First-principles data

Si2N2O, recoiling Si atom, sinoite structure, axes c < b < a, bonded to 3 N and 1 O, 200-atom cell at 0 K, kicked about 3° off the line of one of its bonds, towards that neighbour, 3° from pointing at a bonded neighbour, 97° from the c axis, on a line that passes 0.1 Å from the O atom 1.6 Å ahead, one trajectory after a recoil of 32.6 eV by r2SCAN molecular dynamics => closest O-Si approach in the cell 1.12 Å, closest Si-Si approach in the cell 2.27 Å